Computed values

YNiGe3 (100) surface [Cmmm, no. 65], t_film = 8.1 Å | PBEsol | E_vac − E_F: 4.31 eV